{"compound": "Hf₃GeO₈", "space_group": "I4̄2m, tetragonal", "system": "vanadium dopant on a Hf site, Wyckoff position 4d (0, 0.5, 0.25)", "method": "HSE06", "transition level above valence band (-2/-3) [eV]": 5.76, "transition level below conduction band (-2/-3) [eV]": 0.62}